Ta4NbV2 (Cmmm, #65) by GGA-PBEsol => energy of formation 0.0 eV/atom
Cu3AgIn (Cm, #8) by PBEsol+SOC => density of states within about 0.2 eV of the Fermi level 0.289 states/eV per atom
RbK2OCl (P4/mbm, #127) by GGA-PBEsol => hole mass (harmonic mean over directions) 1.065 m_e, shear modulus (Hill average) 11.81 GPa, Young's modulus (Hill average) 29.75 GPa, elastic constant C11 31.67 GPa, elastic constant C12 14.58 GPa, elastic constant C13 11.29 GPa
Ag2MgSiO4 (I-42m, #121) by N12 => mean electron mass 0.38 m_e
La3CuSnSe7 (P63, #173), -1.2% isotropic strain within the (0001) plane by r²SCAN => computed smallest direct gap 1.529 eV
AgScZr2 (P4mm, #99) by MACE-MPA-0 (machine-learned potential) (remark: without LO-TO splitting) => top optical phonon 164 cm-1
HfWS2Te2 (P-6m2) by SCAN (remark: doubtful: it includes the strain energy of another functional's geometry) => energy of formation -0.8 eV/atom
HfRuCoSi (F-43m) by HSEsol => volume 14 Å³/atom